Calculated properties

At the DSH level, rhombohedral BaSrSbCl (R3m) shows a calculated smallest direct gap of 2.295 eV.
At the DFT-r2SCAN level, tetragonal ZnAt₂ (I4̄2d) shows a bulk modulus of 9 GPa.
At the DFT-r2SCAN level, monoclinic KAuPSe₃ (C2/m) (uniaxial strain ε = +2.4% along [100]) shows a volume of 28.1 Å³ per atom.
At the DFT-PBEsol level, monoclinic In₃PbBi (P2₁/m) shows a lowest optical phonon at the zone centre (negative if imaginary) of 17.78 cm⁻¹.
At the PET-OMat-S (machine-learned potential) level, monoclinic NbWCo₃ (Cc) shows a lowest optical phonon at the zone centre (negative if imaginary) of 70.74 cm⁻¹.
According to DFT-r2SCAN, orthorhombic CdHg₃Te₄ (Pmn2₁) ((001) plane strained biaxially by -2.25%, remaining dimensions unchanged) (remark: doubtful: the gap is so narrow that the bands may be crossed or inverted) has a calculated band gap of 0.02 eV.
At the DFT-PBEsol level, monoclinic AuCrTe₂ (Cm) (cell parameters taken from AgCrTe₂) shows a magnetic moment of 0.00 μB per atom.
At the MS-B86bl level, tetragonal Ta₂In (I4/mmm) shows a density of states within about 0.2 eV of the Fermi level of 0.664 states/eV per atom and a mean Fermi velocity of 4.186 10⁵ m/s.
According to DFT-HSE06, orthorhombic TiMo₆ (Fmmm) has a density of states within about 0.2 eV of the Fermi level of 0.597 states/eV per atom.
At the DFT-HSE06 level, trigonal BaSbAsO₆ (P312) shows an electron effective mass of 0.43 electron masses.
At the HSE06+D3 level, C10H10O2S2 (C2/c) (-0.75% biaxial strain in the (010) plane) shows an electron effective mass of 2.53 electron masses.
According to DFT-r2SCAN, gadolinium aluminum garnet (Gd₃Al₅O₁₂) has a formation energy of -3.52 eV per atom.
At the DFT-HSE06 level, tetragonal CaAg₂GeS₄ (I4̄2m) (uniaxial strain ε = -0.5% along [001]) shows a volume of 21.9 Å³ per atom.
At the r2SCAN+SOC level, cubic Sc₃GeN (Pm3̄m) (P = 6 GPa) shows a calculated band gap of 0.00 eV.
According to DFT-PBEsol, tetragonal TiNb₂PtCu₆ (P4mm) has a formation energy of -0.08 eV per atom.
According to rev-vdW-DF2, CdTe (Pnma) (on the lattice of HgTe) has a mean distance to the nearest neighbour of 2.803 Å and a mean distance from the Cd site to its 3 nearest neighbours of 2.812 Å.